Simulation summary

formula; space group; system; method; result
HfTi2Se6; -; sheet, in-plane uniaxial ε = +2.4%, ⊥ shortest lattice translation; GGA-PBEsol; "E_strain 3.818 meV per atom; in-plane uniaxial stress (+ tensile, − compressive) 1.531 N/m"
ordered Ge0.5Si0.5O2; Cmmm, orthorhombic; uniaxially strained by +2.4% along [100]; SevenNet-l3i5 (machine-learned potential); "E_strain 6.930 meV per atom; tension-positive uniaxial stress 10.28 GPa"
Pb3SnSTe3; P4/mmm, tetragonal; -0.5% biaxial strain parallel to (001); SevenNet-l3i5 (machine-learned potential); "E_strain 0.538 meV per atom; average of the two in-plane principal stresses (tension taken as positive) -0.532 GPa"
TiSiC2; R3m, rhombohedral; uniaxially strained by +1.6% along [11-20]; MACE-MPA-0 (machine-learned potential); "E_strain 1.393 meV per atom; tension-positive uniaxial stress 2.393 GPa"
tetragonal barium metatitanate; -; under biaxial strain of +1.5% in the (100) plane, other dimensions fixed; GGA-PBEsol; "E_strain 4.756 meV per atom; average of the two in-plane principal stresses (tension taken as positive) 4.252 GPa"
B2 MgLa; -; -2% biaxial strain parallel to (001); PET-OMAD-S (machine-learned potential); "E_strain -0.342 meV per atom; average of the two in-plane principal stresses (tension taken as positive) 0.394 GPa"
ordered YTa0.5Nb0.5O4; C2, monoclinic; -0.75% biaxial strain parallel to (100); MACE-MPA-0 (machine-learned potential); "E_strain 1.162 meV per atom; average of the two in-plane principal stresses (tension taken as positive) -1.984 GPa"
MgZn3S4; P3m1; -0.75% biaxial strain in the (0001) plane; r2SCAN+D3(BJ); "E_strain 1.051 meV per atom; average of the two in-plane principal stresses (tension taken as positive) -1.131 GPa"
zinc-blende CdS; F-43m; -1.5% uniaxial strain along [001]; r²SCAN; "E_strain 0.504 meV per atom; tension-positive uniaxial stress -0.370 GPa"
TiBi2AlO6; R-3, rhombohedral; under biaxial strain of +2.4% in the (0001) plane, other dimensions fixed; PET-OMat-S (machine-learned potential); "E_strain 14.08 meV per atom; average of the two in-plane principal stresses (tension taken as positive) 7.485 GPa"
Ti3VSi2Ge2; Pmmm, orthorhombic; under biaxial strain of +1.6% in the (001) plane, other dimensions fixed; GGA-PBE; "E_strain 5.916 meV per atom; average of the two in-plane principal stresses (tension taken as positive) 3.850 GPa"
SrAg4AsSb; R3m, rhombohedral; uniaxially strained by -2.4% along [0001]; PET-OMAD-S (machine-learned potential); "E_strain 2.750 meV per atom; tension-positive uniaxial stress -1.760 GPa"
cubic lanthanum aluminium oxide; -; -2% biaxial strain parallel to (111); r²SCAN; "E_strain 14.01 meV per atom; average of the two in-plane principal stresses (tension taken as positive) -10.71 GPa"
ZrI4 (zirconium(IV) iodide); P2/c, monoclinic; uniaxially strained by +1.2% along [100]; PBE+D3(BJ); "E_strain 0.210 meV per atom; tension-positive uniaxial stress 0.174 GPa"
Ag4PdNiSn2; Pm; -1% biaxial strain in the (001) plane; MACE-MPA-0 (machine-learned potential); "E_strain 1.102 meV per atom; average of the two in-plane principal stresses (tension taken as positive) -0.977 GPa"
ZrSiC2; Cm, monoclinic; uniaxially strained by -2% along [001]; GGA-PBE; "E_strain 5.094 meV per atom; tension-positive uniaxial stress -6.561 GPa"
Sn2CSi5; Cmm2, orthorhombic; uniaxially strained by -1% along [100]; PET-OMAD-S (machine-learned potential); "E_strain 0.872 meV per atom; tension-positive uniaxial stress -1.310 GPa"
LaY2LuO6; P3m1, trigonal; uniaxially strained by +4.5% along [0001]; SevenNet-0+D3(BJ) (machine-learned potential); "E_strain 9.089 meV per atom; tension-positive uniaxial stress 4.734 GPa"
ordered GaP0.5As0.25Sb0.25; Pmm2, orthorhombic; -1% biaxial strain parallel to (100); SevenNet-0+D3(BJ) (machine-learned potential); "E_strain 1.610 meV per atom; average of the two in-plane principal stresses (tension taken as positive) -1.153 GPa"
ordered In0.5Ga0.5N; Pmc21, orthorhombic; uniaxially strained by +0.75% along [010]; GGA-PBEsol; "E_strain 0.462 meV per atom; tension-positive uniaxial stress 1.555 GPa"
tetragonal PbTiO3; P4mm; +1.6% uniaxial strain along [110]; GGA-PBEsol; "E_strain 1.869 meV per atom; tension-positive uniaxial stress 2.909 GPa"
ZrSe3 (zirconium triselenide); P21/m, monoclinic; uniaxially strained by -1% along [010]; GFN1-xTB (tight binding); "E_strain 0.673 meV per atom; tension-positive uniaxial stress -0.952 GPa"
CoPd; P3m1; +2.4% uniaxial strain along [0001]; EAM (force field); "E_strain 4.459 meV per atom; tension-positive uniaxial stress 4.521 GPa"
β-tritin tetranitride; P63/m, hexagonal; uniaxially strained by -3% along [0001]; CHGNet 0.3.0+D3(BJ) (machine-learned potential); "E_strain 4.146 meV per atom; tension-positive uniaxial stress -2.689 GPa"
zinc aluminate spinel; Fd-3m, cubic; uniaxially strained by +0.75% along [111]; GGA-PBEsol; "E_strain 0.512 meV per atom; tension-positive uniaxial stress 2.526 GPa"
LiAuSb; F-43m, cubic; uniaxially strained by +1.5% along [110]; PET-MAD-S 1.6 (machine-learned potential); "E_strain 0.396 meV per atom; tension-positive uniaxial stress 0.325 GPa"
B1 sodium iodide; -; +0.5% biaxial strain parallel to (111); PET-OMAD-S+D3(BJ) (machine-learned potential); "E_strain 0.121 meV per atom; average of the two in-plane principal stresses (tension taken as positive) 0.133 GPa"
Pb4SSeTe2; C2/m; -1.5% uniaxial strain along [100]; DFT-LDA; "E_strain 0.973 meV per atom; tension-positive uniaxial stress -0.687 GPa"
Ba2BiTaO6; R-3; +1% uniaxial strain along [0001]; PET-OMat-S (machine-learned potential); "E_strain 0.571 meV per atom; tension-positive uniaxial stress 1.144 GPa"
ordered Sn0.25Ge0.75Te; Pm, monoclinic; +2% biaxial strain parallel to (001); rev-vdW-DF2; "E_strain 5.047 meV per atom; average of the two in-plane principal stresses (tension taken as positive) 1.416 GPa"
ordered Mg0.5Zn0.5O; R3m, rhombohedral; -0.75% biaxial strain parallel to (10-10); GGA-PBEsol; "E_strain 0.869 meV per atom; average of the two in-plane principal stresses (tension taken as positive) -1.426 GPa"
Pt5Ni3Ge2Si6; Pm, monoclinic; uniaxially strained by -1.2% along [100]; PET-OMat-S (machine-learned potential); "E_strain 0.733 meV per atom; tension-positive uniaxial stress -1.370 GPa"